Computed values

- thallium terbium telluride TlTbTe₂ (R3̄m): r2SCAN+rVV10 (remark: without LO-TO splitting) maximum zone-center phonon frequency (no LO-TO splitting) 143 cm⁻¹
- zinc indium tin arsenide ZnIn₂SnAs₄ (I4̄2m), hole carriers: HSE06+SOC peak thermoelectric power factor per relaxation time at 300 K 7.4 ×10¹⁰ W/(m K² s), peak thermoelectric power factor per relaxation time at 600 K 27 ×10¹⁰ W/(m K² s), peak thermoelectric power factor per relaxation time at 900 K 54 ×10¹⁰ W/(m K² s)
- pyrite-type SnN₂, temp. 600 K: r2SCAN meta-GGA frequency ω at which the normalized cumulative κ_L of 100 nm grains reaches 50% 134 cm⁻¹, frequency ω at which the normalized cumulative κ_L of 100 nm grains reaches 90% 237 cm⁻¹
- Ag₂PdP₂O₇ (C2/c), conduction-band electrons: HSE06+SOC thermoelectric power at 900 K and a carrier density of 1e+18 cm⁻³ -743 μV/K, thermoelectric power at 900 K and a carrier density of 1e+19 cm⁻³ -545 μV/K, thermoelectric power at 900 K and a carrier density of 1e+20 cm⁻³ -346 μV/K, thermoelectric power at 900 K and a carrier density of 1e+21 cm⁻³ -146 μV/K